DFT results

crystal	space group	theory	result
KInS2	C2/c	r2SCAN+rVV10	hole effective mass along [010] 1.9 m_e; effective hole mass parallel to a 2.0 m_e; m_h* (⊥ ab plane) 20 m_e
NaAg2TcF8	P2/m	r2SCAN+rVV10	hole effective mass along [010] 0.62 m_e; effective mass of holes in the [101] direction 2.1 m_e